First-principles data

a shorted capacitor of wurtzite Al0.67Sc0.33N (0001) between Mo(110) electrodes (8 cation planes thick, ordered alloy with zigzag chains of the rarer cation, bcc Mo strained to fit the film, abrupt single-domain model, with 1 N removed and 1 O added for each outermost cation at its top interface, polarized away from the top interface) was studied in PBEsol on r2SCAN+rVV10 geometries (remark: not checked against measurements; includes any change in the interface's reconstruction), where its energy change from the stoichiometric interface, relative to N2 and O2 at 0 K, uncorrected equals -2.16 eV per N replaced.